Relaxed structures from a DFT study of these cases:
- Fe on Ga's site with added H near the interface of Si3N4 on the polar faces of GaN
- Fe on Ga's site near the interface of Si3N4 on the polar faces of GaN

They can include metastable forms and reference structures, such as a clean host or a free molecule. Learned potentials proposed many of the starting structures, and made any amorphous part.

A periodic cell (FeGa74H22N146Si50, net moment 4 μB), relaxed in r2SCAN:
293
Lattice="11.4786 0 0 -0.4415 11.4701 0 -0.2932 -0.2245 23.9293" pbc="T T T"
H 7.212 10.317 0.014
N 10.159 1.235 0.436
N 0.033 6.628 0.54
N 9.183 4.404 0.682
N 1.687 0.435 0.827
N 6.99 1.969 0.788
N 3.838 2.716 0.839
N 0.763 3.567 0.833
N 6.13 4.981 0.764
N 2.169 8.857 0.815
N 10.537 9.636 0.766
N 4.301 11.094 0.781
N 3.06 5.774 0.852
N 8.299 7.353 0.914
N 5.259 8.078 0.88
N 7.409 10.409 0.999
Ga 8.734 2.502 1.247
Ga 0.404 1.679 1.349
Ga 10.131 7.838 1.329
Ga 9.227 10.974 1.297
Ga 6.525 0.28 1.446
Ga 5.691 3.173 1.409
Ga 10.949 4.872 1.414
Ga 4.751 6.262 1.411
Ga 1.788 7.029 1.351
Ga 0.843 10.184 1.365
Ga 3.371 0.903 1.451
Ga 2.583 4.087 1.463
Ga 7.844 5.559 1.454
Ga 6.993 8.616 1.538
Ga 3.917 9.34 1.484
N 0.356 1.744 3.322
N 8.791 2.509 3.262
N 10.966 4.827 3.331
N 1.698 7.089 3.333
N 10.104 7.84 3.288
N 0.819 10.125 3.339
N 9.214 10.943 3.274
N 6.527 0.203 3.395
N 3.474 0.951 3.398
N 5.653 3.261 3.368
N 2.57 4.004 3.405
N 7.872 5.546 3.37
N 4.814 6.319 3.38
N 6.996 8.614 3.441
N 3.912 9.367 3.402
Ga 10.528 9.647 3.936
Ga 1.68 0.454 3.97
Ga 10.091 1.243 3.971
Ga 7.011 1.999 3.961
Ga 3.9 2.735 4.027
Ga 0.803 3.508 3.995
Ga 9.209 4.27 3.979
Ga 6.1 5.031 4.017
Ga 3.025 5.808 3.981
Ga -0.046 6.597 3.99
Ga 8.342 7.335 3.99
Ga 2.125 8.86 4.001
Ga 7.448 10.428 3.983
Ga 5.228 8.086 4.052
Ga 4.34 11.159 4.054
N 1.689 0.469 5.94
N 10.094 1.239 5.931
N 7.008 1.989 5.932
N 9.215 4.28 5.931
N 3.023 5.807 5.945
N -0.051 6.568 5.93
N 8.323 7.339 5.924
N 2.139 8.869 5.946
N 10.523 9.644 5.887
N 7.437 10.414 5.931
N 3.902 2.745 5.977
N 0.811 3.507 5.951
N 6.112 5.033 5.958
N 5.227 8.098 5.987
N 4.338 11.162 5.999
Ga 10.094 7.842 6.526
Ga 6.557 0.209 6.601
Ga 3.443 0.969 6.624
Ga 0.378 1.73 6.621
Ga 8.765 2.497 6.588
Ga 5.673 3.246 6.592
Ga 2.577 4.026 6.599
Ga 10.983 4.787 6.588
Ga 7.88 5.555 6.561
Ga 4.784 6.303 6.598
Ga 1.713 7.089 6.588
Ga 7.005 8.629 6.57
Ga 3.894 9.372 6.615
Ga 0.83 10.156 6.568
Ga 9.194 10.931 6.552
N 8.761 2.51 8.542
N 5.668 3.242 8.544
N 11.002 4.78 8.543
N 7.87 5.564 8.499
N 4.789 6.295 8.547
N 1.719 7.099 8.535
N 10.085 7.789 8.462
N 7.006 8.636 8.519
N 0.896 10.171 8.543
N 9.153 10.97 8.51
N 6.54 0.199 8.565
N 3.447 0.981 8.582
N 0.389 1.722 8.601
N 2.579 4.027 8.559
N 3.902 9.357 8.557
Fe 10.535 9.644 8.734
Ga 9.207 4.311 9.124
Ga -0.05 6.597 9.132
Ga 8.336 7.353 9.115
Ga 5.245 8.089 9.139
Ga 10.082 1.226 9.201
Ga 6.996 1.984 9.185
Ga 3.901 2.761 9.215
Ga 0.837 3.51 9.24
Ga 6.127 5.021 9.155
Ga 3.014 5.81 9.198
Ga 2.135 8.87 9.233
Ga 7.45 10.408 9.197
Ga 4.316 11.148 9.174
Ga 1.709 0.439 9.289
H 10.672 10.034 10.73
N 8.369 7.404 11.036
N 10.063 1.246 11.15
N 9.206 4.359 11.053
N 6.151 5.003 11.108
N 3.007 5.821 11.148
N -0.057 6.667 11.059
N 5.261 8.058 11.079
N 4.284 11.105 11.116
N 6.998 1.974 11.158
N 3.905 2.779 11.173
N 0.832 3.54 11.24
N 2.146 8.862 11.204
N 7.45 10.414 11.178
N 1.732 0.438 11.288
Ga 6.479 0.169 11.717
Ga 8.778 2.585 11.696
Ga 10.968 4.887 11.651
Ga 7.882 5.642 11.715
Ga 4.803 6.264 11.707
Ga 7.013 8.602 11.712
N 10.579 9.825 11.745
Ga 5.678 3.237 11.776
Ga 1.68 7.073 11.824
Ga 10.103 7.914 11.768
Ga 3.948 9.29 11.752
Ga 3.509 0.991 11.857
Ga 0.355 1.722 11.859
Ga 2.606 4.069 11.926
Ga 9.076 11.076 12.013
Ga 1.022 10.147 12.152
H 0.208 1.535 13.398
H 3.817 1.148 13.451
N 6.108 0 13.552
N 8.945 2.951 13.556
N 10.806 5.195 13.589
N 8.08 5.77 13.636
N 5.015 6.105 13.605
N 6.994 8.277 13.6
N 9.998 7.791 13.66
N 2.951 4.279 13.804
N 1.407 7.143 13.752
N 4.074 8.677 13.754
N 5.58 3.145 13.863
N 9.017 0.01 13.982
H -0.007 4.522 13.999
N 1.632 9.831 14.023
H 6.55 3.39 14.092
Si 9.157 4.573 14.082
H 4.276 9.615 14.135
Si 8.403 7.408 14.165
Si 5.506 7.609 14.201
Si -0.208 6.827 14.284
Si 4.559 4.652 14.358
H 0.45 2.655 14.461
Si 2.409 8.327 14.507
H 9.318 10.981 14.529
Si 5.568 1.332 14.566
Si 6.944 11.191 14.645
Si 8.818 1.736 14.738
N 0.556 3.393 15.163
N 7.234 1.388 15.293
Si 2.179 3.903 15.273
Si 0.91 10.598 15.293
N 1.519 0.806 15.522
N 10.678 10.638 15.693
N 3.374 2.733 15.849
N 9.21 4.327 15.75
N 4.649 0.447 15.91
N 10.092 1.837 15.925
N 5.699 7.645 15.914
N 8.47 7.852 15.871
N 6.587 10.172 15.938
N -0.379 6.781 16.031
N 4.713 4.83 16.09
Si 10.618 3.459 16.183
N 2.812 8.031 16.192
Si -0.106 0.803 16.294
Si 3.022 1.174 16.29
H 9.041 5.113 16.364
N 1.957 5.25 16.405
Si 7.042 8.585 16.451
Si 9.809 7.579 16.909
Si 4.385 7.92 16.917
N 1.293 10.025 16.927
Si 5.268 10.86 16.931
Si 4.544 3.337 16.985
H 6.419 2.049 17.064
Si 3.454 5.39 17.208
Si 0.507 5.745 17.167
Si -0.364 10.195 17.318
N 4.253 9.57 17.546
N 11.077 4.204 17.624
Si 2.517 9.158 17.623
N 5.697 2.353 17.724
H 6.816 6.04 17.842
N 2.594 1.349 17.936
N -0.146 0.315 18.015
N 10.304 8.91 17.953
N 9.402 6.428 18.098
N 4.075 6.689 18.112
N 6.857 0.116 18.18
N 3.501 3.996 18.201
N 7.088 8.762 18.162
H 2.05 0.608 18.349
N 0.611 6.741 18.601
H 8.739 2.134 18.665
Si 7.93 5.985 18.802
Si 2.674 2.728 18.941
Si 7.374 10.355 18.889
N 9.641 2.2 19.131
Si 10.063 3.88 19.061
Si 5.917 1.27 19.157
N 8.357 4.419 19.341
Si 10.361 0.68 19.43
Si 10.571 6.505 19.382
N 2.115 8.84 19.352
N 8.98 10.665 19.513
Si 6.505 8.12 19.728
Si 10.112 9.29 19.657
Si 4.283 6.269 19.835
N 4.978 -0.071 19.956
N 1.298 3.021 19.966
Si 1.611 7.26 19.956
N 3.814 2.296 20.126
N 10.93 4.97 20.084
N 5.433 4.894 20.172
N 2.571 5.851 20.281
N 7.502 6.855 20.254
N 9.904 7.764 20.328
N 4.898 7.917 20.283
N 6.641 9.749 20.324
N 6.403 2.467 20.374
Si 7.117 4.031 20.442
N 2.144 0.313 20.513
Si 1.128 4.646 20.617
N -0.025 9.883 20.608
Si 1.721 10.058 20.595
Si 3.777 0.736 20.799
Si 4.898 3.362 20.76
Si 4.783 9.732 20.811
N 10.991 0.931 21.141
Si 1.132 1.592 21.057
H -0.384 10.699 21.121
Si 8.697 7.367 21.477
H 0.17 8.229 21.53
N 0.71 7.363 21.571
N 3.14 9.872 21.686
Si 7.264 10.093 21.922
N 8.364 0.285 22.145
N 7.365 4.298 22.177
N 0.778 4.826 22.325
N 8.209 8.745 22.323
N 4.517 3.635 22.416
N 9.548 6.022 22.365
N 5.533 10.146 22.41
H 7.563 0.824 22.496
N 4.08 0.938 22.475
Si 9.803 1.259 22.501
N 1.677 2.298 22.538
N 10.123 3.033 22.517
H 5.498 6.119 22.564
Si -0.161 6.232 22.652
Si 8.97 4.393 22.837
Si 5.787 4.721 22.945
Si 3.429 2.404 23.048
Si 0.382 3.349 23.042
Si 4.053 10.827 22.963
H 1.94 8.629 23.723
H 10.169 9.395 23.674
H 7.949 7.277 23.833
H 4.997 7.903 23.789

A periodic cell (FeGa74H22N146Si50, charge +1, net moment 3 μB), relaxed in r2SCAN:
293
Lattice="11.4786 0 0 -0.4415 11.4701 0 -0.2932 -0.2245 23.9293" pbc="T T T"
H 7.199 10.314 0.017
N 10.158 1.236 0.437
N 0.033 6.627 0.541
N 9.183 4.405 0.684
N 1.687 0.436 0.837
N 6.989 1.97 0.797
N 3.838 2.716 0.841
N 0.763 3.567 0.834
N 6.129 4.982 0.765
N 2.17 8.857 0.815
N 10.535 9.636 0.766
N 4.301 11.095 0.784
N 3.06 5.773 0.862
N 8.296 7.353 0.916
N 5.258 8.079 0.884
N 7.406 10.408 1.001
Ga 8.734 2.503 1.239
Ga 0.401 1.682 1.343
Ga 1.787 7.029 1.345
Ga 10.129 7.835 1.319
Ga 9.223 10.976 1.284
Ga 6.522 0.281 1.444
Ga 3.374 0.904 1.448
Ga 5.688 3.175 1.405
Ga 10.949 4.872 1.409
Ga 4.753 6.263 1.408
Ga 0.842 10.182 1.356
Ga 2.582 4.085 1.46
Ga 7.843 5.558 1.45
Ga 6.992 8.616 1.538
Ga 3.916 9.34 1.483
N 0.356 1.744 3.323
N 8.79 2.51 3.261
N 10.966 4.824 3.33
N 1.698 7.088 3.334
N 10.101 7.836 3.287
N 0.817 10.123 3.339
N 9.211 10.945 3.271
N 6.525 0.202 3.399
N 3.472 0.949 3.402
N 5.65 3.261 3.369
N 2.57 4.003 3.406
N 7.87 5.546 3.372
N 4.815 6.319 3.383
N 6.995 8.615 3.447
N 3.909 9.366 3.406
Ga 10.523 9.645 3.908
Ga 1.679 0.454 3.958
Ga 10.089 1.247 3.958
Ga 7.01 2 3.952
Ga 3.899 2.734 4.023
Ga 0.803 3.508 3.987
Ga 9.209 4.269 3.971
Ga 6.099 5.029 4.013
Ga 3.026 5.806 3.972
Ga -0.044 6.592 3.977
Ga 8.339 7.332 3.982
Ga 5.226 8.085 4.05
Ga 2.123 8.858 3.993
Ga 7.446 10.429 3.975
Ga 4.339 11.159 4.05
N 1.682 0.46 5.944
N 10.095 1.243 5.928
N 7.006 1.988 5.931
N 0.812 3.506 5.949
N 9.214 4.279 5.929
N 3.024 5.805 5.944
N -0.049 6.562 5.926
N 8.324 7.339 5.93
N 10.514 9.639 5.87
N 7.442 10.416 5.937
N 3.899 2.739 5.98
N 6.112 5.031 5.96
N 5.225 8.101 5.992
N 2.13 8.869 5.953
N 4.339 11.159 6.002
Ga 10.1 7.832 6.485
Ga 0.807 10.148 6.528
Ga 9.2 10.939 6.511
Ga 6.556 0.212 6.593
Ga 3.44 0.963 6.617
Ga 0.378 1.734 6.613
Ga 8.759 2.5 6.579
Ga 5.67 3.243 6.588
Ga 2.578 4.024 6.594
Ga 10.982 4.779 6.579
Ga 7.879 5.55 6.553
Ga 4.785 6.301 6.594
Ga 1.715 7.08 6.58
Ga 7.002 8.63 6.564
Ga 3.889 9.372 6.608
N 8.757 2.508 8.538
N 5.663 3.236 8.542
N 10.999 4.775 8.537
N 7.883 5.575 8.496
N 4.793 6.297 8.544
N 1.717 7.088 8.531
N 10.134 7.818 8.458
N 7.009 8.644 8.52
N 9.227 10.966 8.513
N 6.559 0.192 8.564
N 3.425 0.95 8.579
N 0.385 1.726 8.597
N 2.58 4.021 8.556
N 3.863 9.36 8.556
N 0.753 10.129 8.553
Fe 10.457 9.61 8.688
Ga 9.208 4.309 9.128
Ga -0.029 6.562 9.144
Ga 8.321 7.352 9.128
Ga 5.23 8.09 9.141
Ga 10.087 1.263 9.215
Ga 6.993 1.987 9.191
Ga 3.893 2.748 9.216
Ga 0.843 3.512 9.245
Ga 6.127 5.019 9.158
Ga 3.022 5.8 9.201
Ga 2.109 8.845 9.246
Ga 7.449 10.403 9.22
Ga 4.315 11.141 9.182
Ga 1.679 0.441 9.298
H 10.679 10.06 10.732
N 8.374 7.405 11.034
N 9.206 4.357 11.052
N 6.152 5 11.107
N 3.008 5.817 11.147
N -0.057 6.661 11.058
N 5.26 8.06 11.075
N 4.285 11.102 11.116
N 10.059 1.246 11.151
N 6.997 1.975 11.157
N 3.901 2.77 11.169
N 0.832 3.536 11.241
N 2.138 8.859 11.201
N 7.454 10.416 11.182
N 1.718 0.424 11.271
Ga 6.475 0.174 11.728
Ga 8.773 2.586 11.705
Ga 10.967 4.881 11.663
Ga 7.881 5.639 11.723
Ga 4.804 6.262 11.711
Ga 7.011 8.601 11.717
N 10.577 9.825 11.731
Ga 5.672 3.232 11.78
Ga 1.682 7.066 11.833
Ga 10.107 7.913 11.773
Ga 3.946 9.289 11.759
Ga 3.496 0.982 11.862
Ga 0.355 1.72 11.864
Ga 2.609 4.064 11.933
Ga 9.078 11.078 12.031
Ga 1.018 10.143 12.165
H 3.724 1.114 13.44
H 0.217 1.516 13.398
N 6.114 0.023 13.561
N 8.95 2.953 13.558
N 10.808 5.196 13.592
N 8.085 5.772 13.636
N 5.02 6.106 13.604
N 6.997 8.278 13.597
N 10.001 7.795 13.658
N 4.075 8.68 13.75
N 2.955 4.283 13.804
N 1.408 7.143 13.751
N 5.583 3.142 13.867
N 9.027 0.009 13.984
H -0.006 4.523 14.009
N 1.629 9.83 14.021
H 6.555 3.394 14.086
Si 9.16 4.575 14.089
H 4.275 9.617 14.137
Si 8.406 7.412 14.17
Si 5.508 7.61 14.204
Si -0.207 6.829 14.289
Si 4.562 4.655 14.364
H 0.458 2.653 14.469
Si 2.41 8.327 14.511
H 9.328 10.981 14.539
Si 5.604 1.348 14.601
Si 8.833 1.74 14.746
Si 6.953 11.192 14.651
N 0.56 3.399 15.161
N 7.255 1.39 15.309
Si 2.183 3.907 15.276
Si 0.913 10.601 15.296
N 1.526 0.809 15.522
N 10.681 10.642 15.692
N 3.381 2.738 15.849
N 9.213 4.326 15.754
N 4.661 0.458 15.914
N 10.105 1.84 15.926
N 5.701 7.649 15.913
N 8.473 7.855 15.87
N 6.59 10.173 15.939
N -0.378 6.784 16.032
N 4.716 4.835 16.093
Si 10.626 3.463 16.188
N 2.815 8.033 16.19
Si -0.097 0.805 16.301
Si 3.029 1.18 16.291
H 9.038 5.107 16.374
N 1.96 5.256 16.404
Si 7.045 8.586 16.456
Si 9.811 7.58 16.913
Si 4.388 7.923 16.919
N 1.294 10.024 16.925
Si 5.273 10.863 16.938
Si 4.548 3.343 16.991
H 6.435 2.064 17.081
Si 3.455 5.394 17.212
Si 0.51 5.748 17.17
Si -0.362 10.194 17.319
N 4.254 9.574 17.544
N 11.083 4.208 17.627
Si 2.519 9.161 17.627
N 5.702 2.361 17.731
H 6.818 6.041 17.845
N 2.598 1.353 17.935
N -0.141 0.314 18.017
N 10.304 8.911 17.953
N 9.404 6.428 18.099
N 4.076 6.694 18.114
N 6.859 0.118 18.183
N 3.501 4 18.203
N 7.089 8.764 18.165
H 2.057 0.609 18.349
N 0.613 6.745 18.602
H 8.739 2.138 18.674
Si 7.931 5.986 18.805
Si 2.677 2.73 18.943
Si 7.376 10.358 18.893
N 9.646 2.202 19.13
Si 10.066 3.882 19.065
Si 5.917 1.272 19.164
N 8.36 4.42 19.345
Si 10.363 0.682 19.431
Si 10.573 6.507 19.384
N 2.117 8.843 19.354
N 8.983 10.667 19.514
Si 6.507 8.12 19.732
Si 10.114 9.291 19.659
Si 4.285 6.271 19.839
N 4.981 -0.072 19.96
N 1.303 3.023 19.969
Si 1.613 7.262 19.957
N 3.82 2.295 20.125
N 10.934 4.973 20.087
N 5.435 4.896 20.176
N 2.573 5.854 20.282
N 7.503 6.856 20.257
N 9.905 7.765 20.329
N 4.9 7.919 20.286
N 6.644 9.75 20.328
N 6.406 2.467 20.381
Si 7.119 4.033 20.444
N 2.147 0.314 20.512
Si 1.133 4.649 20.619
N -0.023 9.884 20.61
Si 1.722 10.06 20.597
Si 3.78 0.736 20.801
Si 4.901 3.363 20.763
Si 4.785 9.731 20.814
N 10.993 0.933 21.141
Si 1.135 1.593 21.057
H -0.382 10.7 21.124
Si 8.698 7.369 21.479
H 0.172 8.231 21.532
N 0.711 7.366 21.573
N 3.141 9.872 21.689
Si 7.266 10.093 21.924
N 8.365 0.286 22.144
N 7.365 4.301 22.181
N 0.782 4.827 22.327
N 8.213 8.746 22.33
N 4.517 3.637 22.419
N 9.55 6.024 22.368
N 5.535 10.145 22.415
H 7.56 0.83 22.477
N 4.081 0.939 22.478
Si 9.804 1.261 22.494
N 1.678 2.297 22.541
N 10.123 3.035 22.518
H 5.496 6.123 22.568
Si -0.159 6.233 22.648
Si 8.971 4.395 22.836
Si 5.786 4.724 22.943
Si 3.429 2.405 23.048
Si 0.383 3.35 23.04
Si 4.054 10.827 22.963
H 1.943 8.629 23.723
H 10.166 9.393 23.674
H 7.943 7.28 23.834
H 4.998 7.906 23.793

A periodic cell (FeGa74H22N146Si50, charge -1, net moment 3 μB), relaxed in r2SCAN:
293
Lattice="11.4786 0 0 -0.4415 11.4701 0 -0.2932 -0.2245 23.9293" pbc="T T T"
H 7.199 10.313 0.008
N 10.158 1.232 0.432
N 0.033 6.624 0.534
N 9.181 4.402 0.68
N 1.686 0.432 0.815
N 6.988 1.965 0.783
N 3.837 2.712 0.839
N 0.762 3.564 0.831
N 6.129 4.976 0.764
N 3.059 5.769 0.846
N 2.168 8.853 0.812
N 10.535 9.633 0.758
N 4.299 11.091 0.779
N 8.294 7.349 0.906
N 5.255 8.073 0.878
N 7.405 10.404 0.992
Ga 8.73 2.498 1.254
Ga 10.128 7.834 1.325
Ga 9.223 10.969 1.295
Ga 0.403 1.674 1.352
Ga 5.69 3.167 1.415
Ga 10.948 4.868 1.419
Ga 4.747 6.258 1.416
Ga 1.788 7.025 1.354
Ga 0.841 10.181 1.366
Ga 6.524 0.277 1.452
Ga 3.367 0.899 1.455
Ga 2.582 4.085 1.468
Ga 7.843 5.556 1.458
Ga 6.99 8.612 1.539
Ga 3.914 9.336 1.487
N 0.355 1.74 3.319
N 8.789 2.506 3.261
N 10.965 4.822 3.33
N 1.697 7.084 3.328
N 10.101 7.831 3.274
N 0.817 10.121 3.331
N 9.21 10.941 3.264
N 6.523 0.201 3.395
N 3.471 0.947 3.397
N 5.651 3.257 3.37
N 2.568 4 3.406
N 7.87 5.542 3.37
N 4.812 6.314 3.38
N 6.994 8.61 3.436
N 3.91 9.364 3.4
Ga 10.523 9.639 3.934
Ga 1.677 0.448 3.98
Ga 10.089 1.236 3.977
Ga 7.011 1.994 3.972
Ga 3.897 2.73 4.035
Ga 0.8 3.503 4.003
Ga 9.209 4.266 3.987
Ga 6.1 5.028 4.024
Ga 3.021 5.806 3.99
Ga -0.049 6.597 3.996
Ga 8.343 7.333 3.996
Ga 2.12 8.857 4.007
Ga 7.448 10.423 3.99
Ga 5.227 8.084 4.058
Ga 4.337 11.155 4.063
N 1.686 0.465 5.937
N 10.093 1.234 5.928
N 7.008 1.985 5.937
N 9.215 4.277 5.933
N 3.023 5.803 5.948
N -0.051 6.568 5.927
N 8.321 7.337 5.92
N 2.136 8.867 5.942
N 10.512 9.633 5.866
N 7.433 10.411 5.927
N 3.901 2.74 5.981
N 0.809 3.504 5.954
N 6.112 5.03 5.961
N 5.224 8.096 5.988
N 4.334 11.159 6.004
Ga 6.558 0.202 6.61
Ga 3.434 0.963 6.638
Ga 0.374 1.72 6.629
Ga 8.769 2.491 6.598
Ga 5.673 3.243 6.599
Ga 2.575 4.023 6.604
Ga 10.984 4.792 6.595
Ga 7.884 5.559 6.568
Ga 4.784 6.302 6.604
Ga 1.709 7.091 6.593
Ga 10.095 7.853 6.561
Ga 7.007 8.627 6.574
Ga 3.886 9.367 6.624
Ga 0.806 10.151 6.59
Ga 9.203 10.917 6.578
N 8.765 2.517 8.548
N 5.673 3.246 8.549
N 11.006 4.793 8.547
N 7.875 5.574 8.503
N 1.726 7.091 8.538
N 10.094 7.836 8.459
N 7.007 8.629 8.519
N 1.026 10.178 8.526
N 9.095 10.986 8.497
N 6.526 0.202 8.571
N 3.447 0.993 8.594
N 0.389 1.729 8.605
N 2.582 4.024 8.563
N 4.79 6.291 8.551
N 3.926 9.347 8.565
Fe 10.658 9.837 8.749
Ga 9.212 4.318 9.12
Ga -0.07 6.642 9.123
Ga 8.376 7.378 9.107
Ga 5.26 8.082 9.141
Ga 10.084 1.196 9.202
Ga 7.003 1.982 9.184
Ga 3.906 2.763 9.216
Ga 0.832 3.515 9.237
Ga 6.138 5.027 9.154
Ga 3.012 5.807 9.198
Ga 2.158 8.853 9.245
Ga 7.445 10.403 9.196
Ga 4.307 11.147 9.172
Ga 1.697 0.431 9.303
H 10.692 10.087 10.698
N 8.375 7.413 11.038
N 9.209 4.364 11.054
N 6.158 5.01 11.109
N -0.051 6.674 11.059
N 5.267 8.059 11.086
N 4.285 11.108 11.122
N 10.063 1.255 11.155
N 7 1.976 11.162
N 3.913 2.787 11.183
N 0.833 3.545 11.243
N 3.012 5.821 11.152
N 2.161 8.859 11.22
N 7.448 10.414 11.184
N 1.748 0.452 11.321
Ga 10.971 4.898 11.64
Ga 6.486 0.167 11.714
Ga 8.782 2.589 11.692
Ga 7.891 5.654 11.706
Ga 4.807 6.266 11.705
Ga 10.113 7.938 11.746
Ga 7.02 8.605 11.712
N 10.585 9.837 11.73
Ga 3.525 0.999 11.847
Ga 5.69 3.248 11.776
Ga 1.682 7.074 11.823
Ga 3.956 9.291 11.757
Ga 0.352 1.729 11.863
Ga 2.604 4.072 11.923
Ga 9.084 11.073 11.997
Ga 1.018 10.148 12.143
H 0.193 1.559 13.404
N 6.101 -0.027 13.546
H 3.925 1.19 13.477
N 8.94 2.955 13.557
N 10.805 5.197 13.587
N 8.081 5.775 13.634
N 5.011 6.107 13.607
N 6.995 8.278 13.605
N 10.002 7.796 13.653
N 2.95 4.274 13.806
N 1.41 7.14 13.757
N 4.078 8.675 13.764
N 5.581 3.158 13.857
N 9.007 0.017 13.984
H -0.006 4.525 13.991
N 1.637 9.83 14.028
H 6.549 3.392 14.102
Si 9.155 4.576 14.077
H 4.281 9.615 14.14
Si 8.408 7.412 14.158
Si 5.508 7.608 14.201
Si -0.21 6.83 14.276
Si 4.56 4.65 14.352
Si 5.518 1.316 14.524
H 0.442 2.659 14.455
Si 2.411 8.327 14.507
H 9.308 10.985 14.522
Si 6.934 11.195 14.642
Si 8.799 1.736 14.734
N 0.552 3.389 15.166
N 7.207 1.39 15.276
Si 2.176 3.899 15.271
Si 0.908 10.596 15.292
N 1.512 0.805 15.521
N 9.207 4.333 15.748
N 10.676 10.634 15.695
N 4.633 0.431 15.909
N 10.078 1.837 15.926
N 3.369 2.726 15.85
N 5.7 7.641 15.918
N 8.472 7.856 15.869
N 6.582 10.172 15.939
N -0.38 6.782 16.03
N 4.71 4.824 16.089
Si 10.611 3.458 16.178
N 2.81 8.028 16.197
Si -0.117 0.803 16.287
Si 3.016 1.167 16.291
H 9.047 5.123 16.358
N 1.956 5.245 16.408
Si 7.041 8.586 16.446
Si 9.81 7.58 16.905
Si 4.385 7.917 16.918
N 1.293 10.029 16.932
Si 5.261 10.857 16.924
H 6.402 2.03 17.043
Si 4.541 3.331 16.979
Si 3.454 5.385 17.206
Si 0.504 5.744 17.162
Si -0.363 10.197 17.319
N 11.071 4.202 17.621
Si 2.517 9.156 17.621
N 4.254 9.565 17.552
N 5.694 2.343 17.715
H 6.814 6.04 17.839
N 2.589 1.346 17.938
N -0.152 0.316 18.014
N 10.306 8.909 17.953
N 9.4 6.43 18.097
N 4.075 6.683 18.112
N 6.857 0.113 18.178
N 3.502 3.991 18.2
N 7.09 8.76 18.16
H 2.038 0.608 18.349
H 8.743 2.132 18.649
N 0.61 6.737 18.6
Si 7.929 5.985 18.798
Si 2.672 2.726 18.939
Si 7.372 10.353 18.886
N 9.636 2.199 19.132
Si 10.06 3.879 19.057
Si 5.918 1.268 19.15
N 8.354 4.419 19.338
Si 10.358 0.68 19.43
Si 10.57 6.504 19.38
N 2.112 8.836 19.352
N 8.979 10.664 19.514
Si 6.504 8.119 19.725
Si 10.111 9.288 19.656
Si 4.282 6.266 19.833
N 4.977 -0.07 19.953
N 1.294 3.019 19.963
Si 1.609 7.256 19.954
N 3.807 2.297 20.129
N 10.927 4.968 20.081
N 5.431 4.893 20.171
N 2.57 5.848 20.279
N 7.5 6.853 20.251
N 9.903 7.762 20.326
N 4.898 7.915 20.282
N 6.638 9.748 20.322
N 6.399 2.467 20.367
Si 7.115 4.03 20.439
N 2.143 0.31 20.513
Si 1.124 4.643 20.615
N -0.026 9.882 20.608
Si 1.72 10.055 20.593
Si 3.776 0.735 20.798
Si 4.896 3.36 20.759
Si 4.782 9.732 20.808
N 10.989 0.929 21.139
Si 1.13 1.591 21.056
H -0.385 10.699 21.12
Si 8.696 7.364 21.474
H 0.169 8.225 21.529
N 0.708 7.359 21.568
N 3.14 9.871 21.683
Si 7.262 10.092 21.919
N 8.362 0.284 22.143
N 7.363 4.294 22.175
N 0.775 4.822 22.321
N 8.208 8.743 22.315
N 4.517 3.631 22.415
N 9.546 6.019 22.361
N 5.531 10.146 22.406
H 7.565 0.817 22.513
N 4.079 0.936 22.473
Si 9.802 1.257 22.505
N 1.677 2.298 22.535
N 10.122 3.031 22.514
H 5.499 6.112 22.563
Si -0.162 6.229 22.653
Si 8.969 4.39 22.838
Si 5.786 4.715 22.948
Si 3.428 2.401 23.05
Si 0.382 3.347 23.043
Si 4.051 10.825 22.964
H 1.94 8.624 23.72
H 10.169 9.394 23.667
H 7.939 7.268 23.826
H 4.991 7.896 23.787
